Computed values

With DFT (r2SCAN), we obtain for the Σ65 (11 3 0)[001] symmetric tilt grain boundary in bcc Mo (remark: not checked against measurements) a work of separation (W_sep) of 4.64 J/m². With RPBE, we obtain for the Σ3 asymmetric tilt GB in fcc Cu, (331) plane of one grain facing (5 5 11) of the other, tilt axis [1-10] (remark: not checked against measurements) a work of separation (W_sep) of 2.35 J/m². Calculations on the Σ3 (774)/(558)[1-10] asymmetric tilt grain boundary in bcc W with DFT-PBEsol (remark: not checked against measurements) yield a work of separation (W_sep) of 5.48 J/m². Calculations on the Σ9(111)/(-1-15)[1-10] asymmetric tilt grain boundary of fcc iridium with DFT (r2SCAN) (remark: not checked against measurements) yield a work of separation (W_sep) of 4.22 J/m².